According to r2SCAN, Ru4As3 [Pnma] has a magnetic moment per atom of 0.00 μB/atom.

According to r2SCAN, Cu2MoO3 [P4mm] has a magnetic moment per atom of 0.00 μB/atom.

According to r2SCAN, CaZnUO5 [P-1] has a magnetic moment per atom of 0.00 μB/atom.

According to r²SCAN+U, Fe2RuO6 [P42/mnm] has a magnetic moment per atom of 0.00 μB/atom.

According to r2SCAN, Pt2VGa [#139] has a magnetic moment per atom of 0.00 μB/atom.

According to r²SCAN+rVV10, Zn4As2Se [#81] has a magnetic moment per atom of 0.00 μB/atom.

At the PBEsol level, V8ReGe [#10] shows a magnetic moment per atom of 0.00 μB/atom.

According to r²SCAN+rVV10, Mo2Sb3P2 [#25] has a magnetic moment per atom of 0.00 μB/atom.

At the r²SCAN+U+rVV10 level, CsLiMg3Co8Si16O40F8 [#12] (remark: the magnetic order is undecided) shows a magnetic moment per atom of 0.31 μB/atom.

At the r2SCAN level, HfZr3Pd [#107] shows a magnetic moment per atom of 0.00 μB/atom.

At the vdW-DF3-opt2 level, TiNbSe3 [P6322] shows a magnetic moment per atom of 0.01 μB/atom.

At the r2SCAN level, Y2TaO5 [#71] shows a magnetic moment per atom of 0.00 μB/atom.